monolayer ZrSe2 on a polar monolayer of CuBiP2Se6 (√3×√3 on 1×1 cells, rotated by 30°, the polar layer strained to fit, the polar layer's dipole towards ZrSe2, which lies on its side with the Cu) was studied in HSE06-D3(BJ) on r²SCAN+rVV10 geometries (remark: not checked against measurements), where its electrostatic potential step (vacuum above minus below) equals 0.207 V.